[r2SCAN+rVV10] single W adatom on the Pt(100) surface (remark: a lower site may have been missed): nearest-neighbour distance to Pt at the saddle point for the most facile hop = 2.30 Å, elevation above the unadsorbed surface's outermost atom at the activated state of the easiest hop = 1.67 Å, Bader charge at the transition state of the lowest-barrier hop = 0.95 e, abs(μ_spin) on the adatom (Hirshfeld, easiest-hop saddle) = 1.71 Bohr magnetons